Computed values

- monoclinic Cu2Ti3O8 (C2/m): WC (remark: not the ground state; doubtful: the run may have ended in a false, metastable or unconverged electronic or spin state) maximum spin magnetic moment on a single atom 0.021 μ_B
- rhombohedral Hf3S2SeTe3 (R3), two-dimensional crystal, 1-layer slab: HSEsol (remark: doubtful) ionization potential 5.08 eV
- MnNiF6 (R-3): r2SCAN me* 4.25 m_0
- orthorhombic CaAu2Zn5 (Immm), (100)-oriented surface, film thickness 9.5 Å: vdW-DF-C09 (remark: doubtful: it includes the strain energy of another functional's geometry) surface energy per unit area 1.42 J m-2
- CoAuSn4, film, in (10-10) orientation,, t_film ≈ 8 Å, surface ∥ parent {211}_cubic, outermost Sn → Bi: PBEsol average nearest-neighbour interatomic distance 2.619 Å, vertical distance between the top and bottom atoms 6.910 Å, minimum distance d_min from a substitution site to any atom in the rest of the slab 2.715 Å
- Cu2HgGeSe2Te2 (Fmm2), (110) surface, 6.0 Å film: PBEsol surface energy per unit area 0.49 J m-2
- Ag4Bi2Sb2TeSe7 (P1), middle pair: r2SCAN d_min(Te–Te) 4.456 Å
- MnFeAs (P-62m), (10-10) surface, 16.1 Å film: r2SCAN+rVV10 total magnetic moment per atom 1.74 μB/atom
- orthorhombic Ta3B4 (Immm), S dopant on a B site (SB) (3-fold site), 1 in every 20 substituted: MACE-MPA-0 (machine-learned potential) substitution energy 3.16 eV
- trigonal TiPtS4 (P-3m1), Ga dopant on a Pt site (GaPt), 1 in every 6 substituted: r2SCAN+D3(BJ) unit-cell edge length a 3.481 Å, unit-cell parameter c 21.53 Å, mean distance between the dopant and its 6 nearest neighbours 2.426 Å, volume change per atom -1.646 %
- CdVO3 (Pnma), (100) surface, 7.1 Å film: r2SCAN ionization potential 3.90 eV
- triclinic ordered Cd0.2Hg0.4Zn0.4Te (P1), Sn dopant on a Zn site (SnZn) (site 2 of 2), 1 in every 6 substituted: HSE06 (remark: doubtful: it includes the strain energy of another functional's geometry) substitution energy 1.36 eV
- rhombohedral Ta2RuNiSi2 (R3m), (11-20)-oriented surface, film thickness 10.2 Å: SCAN+rVV10 workfunction 4.44 eV
- tetragonal Zr6AuAg (I4/mmm), (100)-oriented surface, film thickness 6.7 Å: r2SCAN average nearest-neighbour interatomic distance 2.963 Å, slab thickness between the outermost nuclei 4.558 Å, shortest nearest-neighbor distance 2.843 Å
- tetragonal RhPdBi4 (P4/mmm): PBEsol D(E) averaged from about 0.4 eV below to about 0.4 eV above EF 0.459 states/eV per atom
- trigonal Hf2NiCu3Ga2 (P3m1), (11-20)-oriented surface, film thickness 10.3 Å: HSEsol (remark: doubtful: it includes the strain energy of another functional's geometry) surface energy per unit area 2.16 J m-2
- monoclinic Sc4SbTe4 (C2/m): r2SCAN+SOC D(E) averaged from about 0.4 eV below to about 0.4 eV above EF 0.359 states/eV per atom
- tetragonal Zn3Al2Sn3N8 (P-4), neutral Sn-site vacancy (VSn) (site 2 of 2), 32-atom supercell: PBEsol (remark: doubtful: the moment doesn't fit the electron count, so bands are partly filled on this k-mesh) net spin magnetic moment per cell 0.867 μ_B, maximum spin magnetic moment on a single atom 0.139 μ_B
- epsilon-Au3In, (001)-oriented surface, film thickness 10.3 Å: PBEsol (remark: doubtful) workfunction 4.80 eV
- trigonal Cs3F2Cl (P-3m1), (10-10)-oriented surface, film thickness 11.4 Å: r2SCAN calculated Eg (direct) 4.858 eV
- orthorhombic Pd6CuZn2 (Fmmm): vdW-DF-cx calculated Eg 0.00 eV
- orthorhombic Mg2Cu (Fddd), (010)-oriented surface, film thickness 6.7 Å: EAM (force field) surface energy per unit area 0.66 J m-2
- tetragonal ordered In0.5Ga0.5Cu (P4/mmm): r2SCAN (remark: doubtful: the cell and its end members may not have kept one structure) energy of mixing ΔE_mix (reference states: In3Ga and Cu3Ga, both in space group Pm-3m) 143.1 meV per atom
- monoclinic ordered Hf0.5Zr0.5S1.5Se0.5 (C2/m), two-dimensional crystal, 1-layer slab: rVV10 E_vac − E_CBM 5.35 eV
- CuAgB2S4 (I-4): mBJ me* 0.52 m_0
- Hf3ZrC4 (P4/mmm): HISS calculated Eg 0.00 eV
- tetragonal Sr5Cu2O8 (I4/mmm), neutral interstitial N atom (N_i), 45-atom simulation cell, with respect to the elemental phases: r2SCAN+D4 defect formation enthalpy ΔHf 2.88 eV
- Co2PdNi4 (R3m): EAM (force field) lowest optical phonon frequency at Γ (imaginary shown as negative) 52.22 cm⁻¹
- orthorhombic K2PdF3Cl (Amm2), Ag dopant on a Pd site (AgPd), 1 in every 4 substituted: HSE06 unit-cell edge length a 3.635 Å, b 9.821 Å, unit-cell parameter c 8.207 Å, mean distance between the dopant and its 4 nearest neighbours 2.149 Å, volume change per atom 0.716 %
- BaSr2O3 (Immm), (100) surface, 9.2 Å film: r2SCAN E_vac − E_CBM 1.00 eV
- hexagonal ordered ScSe0.25S0.75 (P63/mmc), neutral Sc-site vacancy (VSc) (next to 3 S and 3 Se), 48-atom simulation cell, with respect to the elemental phases: SevenNet-l3i5 (machine-learned potential) defect formation enthalpy ΔHf 0.83 eV
- tetragonal InP (indium phosphide) (P42/mnm), (001)-oriented surface, film thickness 14.6 Å: HSE06 ionization potential 5.54 eV; vs experiment: InP (phase not stated): ionisation energy 5.69 eV (photothreshold)